ZnHfO<sub>3</sub> (R-3c), (01-12) surface plane by r2SCAN meta-GGA => surface energy 1.3 J/m2
Cu<sub>2</sub>TiO<sub>3</sub> (Fd-3m) by HSE06 hybrid DFT => computed band gap 1.1 eV
BeP2 (I41/amd) by HSE06 hybrid DFT => computed least direct gap 0.41 eV
Ga<sub>2</sub>AlN<sub>3</sub> (Imm2), (010) surface plane by r2SCAN meta-GGA => ionization energy 6.0 eV
MgHgSi2N4 (I-4) by r2SCAN meta-GGA => density 6.16 g/cm³, energy above competing phases 224 meV/atom, cohesive energy 4.67 eV/atom
ZrOSe (R-3m) by r²SCAN+rVV10 => volume 18 Å³/atom
Ba<sub>4</sub>Fe<sub>2</sub>Hf<sub>2</sub>O<sub>11</sub> (P4/mmm) by r2SCAN meta-GGA => shear modulus 84 GPa, Young's modulus 210 GPa
Pd4AuIn (C2/m) by r2SCAN meta-GGA => shear modulus 45 GPa, Young's modulus 124 GPa
Hf<sub>4</sub>TaGe<sub>3</sub> (I4/mcm) by DFT (PBEsol) => mean energy of a set of vacancies 2.20 eV
In4GaAl3P8 (P1) by r²SCAN+rVV10 => volume 23 Å³/atom
GeSi4 (I41/a) by r2SCAN meta-GGA => volume 21 Å³/atom
LiAuO2 (C2/m) by HSE06 hybrid DFT => computed least direct gap 3.36 eV, computed band gap with spin-orbit coupling 3.06 eV